Simulation summary

Crystal; System; Functional; Result
the gas-phase silylation Cu(dmap)2 + SiH4 → Cu(SiH3)(dmap) + Hdmap; Hdmap: 1-dimethylamino-2-propanol, dmap: 1-dimethylamino-2-propoxide; ωB97X-D3(BJ); "interatomic distance R(Cu-Si) of the newly created bond in the first product 2.31 angstrom; Mayer bond index for the Cu-Si bond formed in the first product 0.94; Hirshfeld atomic charge of copper in product 1 0.47 e; distance between the newly bonded H and O atoms in the second product 0.97 angstrom; second-product Mayer bond order for the newly created H–O bond 0.96"
reaction CuI(g) + Si2H6(g) → Cu(SiH3)(g) + SiH3I(g); -; ωB97X-D3(BJ); "interatomic distance R(Cu-Si) of the newly created bond in the first product 2.25 angstrom; Mayer bond index for the Cu-Si bond formed in the first product 1.07; Hirshfeld atomic charge of copper in product 1 0.23 e; distance between the newly bonded Si and I atoms in the second product 2.42 angstrom; second-product Mayer bond order for the newly created Si–I bond 1.14; Hirshfeld charge on Si in the second product 0.28 e"